First-principles data

compound; space group; functional; result
LiMg₂NpO₆; R3, #146; DFT (r2SCAN); "hole effective mass in the ab plane 2.8 m_e; c-axis hole mass mh,c 2.4 m_e"
AgS₃SbSr; P2₁/m, #11; DFT (r2SCAN); "hole eff. mass (b direction) 0.57 m_e; a-axis hole mass mh,a 7.9 m_e"